First-principles data

[HSE06 hybrid DFT] CuGeSbSe (R3m, #160) (remark: doubtful: it includes the strain energy of another functional's geometry): ΔE_f = -0.18 eV per atom